crystal, symmetry, case, method, electron affinity [eV], experimental value
monoclinic AlGa₂InS₆(001) surface, C2/c, 12.4 Å slab, hybrid DFT (HSE06), 4.48, -
Hf5S8Se2, C2/m, "sheet, 2 layers", r2SCAN+D3(BJ), 5.07, -
GaCuTe₂, -, "thin (110)-oriented layer, roughly 8 angstroms thick", hybrid DFT (HSE06), 3.67, -
tetragonal SnPb₃Se₄(100) surface, I4/mmm, 6.1 Å slab, DFT (LDA), 3.46, -
stannite Cu2CdGeSe4, I-42m, "(100) surface, 8.6 Å film", DFT-PBEsol, 4.76, -
LaAcS₄, -, "thin (010)-oriented layer, approximately 8 Å thick, indexed in the ordered unit cell, with Y on the outermost Ac sites", DFT (r2SCAN), 3.26, -
tetragonal Lu₂Ba₃O₆(101) surface, I4/mmm, 4.2 Å slab, DFT (r2SCAN), 1.23, -
AgCl, -, "thin (001)-oriented layer, thickness ~8 Å, Na replacing the outermost Ag atoms", DFT (r2SCAN), 2.52, -
monoclinic NiNaO₂(010) surface, P2₁/c, 13.5 Å slab, DFT (r2SCAN), 3.77, -
monoclinic VMg₂I₆, C2/m, "2D sheet, number of layers: 1", rVV10, 3.47, -
monoclinic CuYSrS₃(010) surface, P2₁/m, 5.8 Å slab, HISS, 2.95, -
tetragonal SrH₄N₂(110) surface, I4₁/amd, 5.8 Å slab, hybrid DFT (HSE06), 1.46, -
AlBiO₃, -, "thin (001)-oriented layer, ~10 Å thick, indexed on the ordered crystal's axes", HISS+SOC, 3.96, -
2H-SnS₂, P3̄m1, "2D sheet, 5 ML", r2SCAN+rVV10, 5.19, "SnS2 (P-3m1): electron affinity = 4.16 eV (single crystal, 300 K, slight surface contamination, possible band bending, XPS and IPES)"
YAlO3, Pnma, "(001) surface, 5.2 Å film", hybrid DFT (HSE06), 1.69, -
LuTlPo2, R-3m, "(11-20) surface, 4.4 Å film", hybrid DFT (HSE06), 3.23, -